Computed values

CoCl2 in its bulk form in R-3m, etch reaction CoCl2(s) + en(g) → CoCl2(en)(g) (en = ethylenediamine); r²SCAN+rVV10; energy change of the overall reaction per etched atom 0.11 eV